Simulation summary

* YbPb3, (111) slab, ~8 Å thick, outermost Pb replaced by In: DFT-LDA WF 3.89 eV
* Fe6CoPt2Ni(110) [P4mm], 7.7 Å slab: HSEsol WF 4.81 eV
* TiSn3S6Se2 [C2], S_Sn (q = 0) (next to 4 S and 2 Se), 24-atom supercell, referenced to the pure elements: SevenNet-0 (machine-learned potential) defect formation enthalpy ΔH_f 2.12 eV
* B2S2O9, V_O (q = 0) (site 5 of 5) in a sheet, 52-site supercell: vdW-DF3-opt2 computed widest band gap in the vicinity of the Fermi level 5.931 eV, computed HOMO-LUMO gap 5.931 eV
* Y2CoNiB2N2 [P-4m2], Co_Ni (q = 0), 32-site supercell: GGA-PBEsol N(E) within ~0.4 eV of E_F 0.290 states/eV per atom
* Nb5In [P4/mmm], V_Nb (q = 0) (next to 14 Nb), 24-site supercell: HSE12 N(E) within ~0.4 eV of E_F 0.650 states/eV per atom
* La2PdGe2 [C2/m], Ge_Pd (q = 0), 30-atom supercell, referenced to the pure elements: HSE (remark: doubtful: it includes the strain energy of another functional's geometry) defect formation enthalpy ΔH_f 1.19 eV
* Fe3Co4Pt [I4/mmm], Fe_Co (q = 0), 32-site supercell: GGA-PBEsol N(E) within ~0.4 eV of E_F 0.854 states/eV per atom, near-E_F spin polarization -45.63 %, total spin magnetic moment of the cell 62.02 Bohr magnetons, maximum atom-resolved spin moment 2.859 Bohr magnetons
* HfSnS2Te2 [P-3m1], Se substituting for S, 1 in 8: r2SCAN+D3(BJ) N(E) within ~0.4 eV of E_F 0.177 states/eV per atom
* V3W3Mo2(100) [Immm], 6.1 Å slab: HSE (remark: doubtful: the cells may differ in a second way, such as a distortion that only some of them made, so their differences needn't come from the stated change) N(E) within ~0.2 eV of E_F 0.612 states/eV per atom
* YZnGa2 [P4/mmm], Y_i (q = 0), 32-site supercell: BEEF-vdW N(E) within ~0.4 eV of E_F 0.455 states/eV per atom
* Sr2MnO3F [P4/nmm]: MACE-MPA-0 (machine-learned potential) (remark: not the ground state; without LO-TO splitting) top zone-centre optical mode 490 1/cm
* NbVMo2 [Fm-3m], (110) surface, 4.4 Å film: r²SCAN WF 4.41 eV
* ordered Cd0.5Zn0.5In2O4 [R3m], V_Zn (q = 0), 56-atom supercell, referenced to the pure elements: PET-OMat-S (machine-learned potential) defect formation enthalpy ΔH_f 4.92 eV
* Ti2Ta4Nb [P-1], (010) surface, 6.1 Å film: HSE12s WF 3.93 eV
* TiMo3S7Se [Pm], V_S (q = 0) (site 4 of 7), 24-atom supercell, referenced to the pure elements: PET-OMat-S (machine-learned potential) (remark: doubtful: it includes the strain energy of another functional's geometry) defect formation enthalpy ΔH_f 1.76 eV
* Ti2Co2Cu2GaAl [P-4m2], neutral Ti vacancy (site 1 of 2), 32-atom cell, from the pure elements: r²SCAN defect formation enthalpy ΔH_f 1.54 eV
* AsS2 [P21], Co_S (site 3 of 8), 1 out of 16: OFR2 total spin magnetic moment of the cell 1 Bohr magnetons, maximum atom-resolved spin moment 1.075 Bohr magnetons
* AgBrCl [P21/m]: r2SCAN+D3(BJ) computed energy band gap 0.00 eV
* Mo6CoRh [Pm-3]: AM05+SOC N(E) within ~0.4 eV of E_F 1.187 states/eV per atom, maximum atom-resolved spin moment 1.060 Bohr magnetons, largest single-atom μ_orb (magnitude) 0.087 Bohr magnetons
* LaNiN [P42/mmc]: optB88-vdW N(E) within ~0.4 eV of E_F 0.550 states/eV per atom
* HfZrTaSe6 [P3m1], Bi_Ta, 1 out of 4: HSE06+D3(BJ) N(E) within ~0.4 eV of E_F 0.163 states/eV per atom
* eta-Ti3N2 [R-3m], (11-20) surface, 4.5 Å film: DFT-LDA WF 3.22 eV
* Sc2SnN(11-20) [R-3m], 6.5 Å slab: HSE WF 3.32 eV